Computed values

CsRb2Ir3Se6 [Cm], on the lattice of CsRb2Ir3S6 / DFT (PBEsol) (remark: without LO-TO splitting) / ω_max(Γ): 263 cm^-1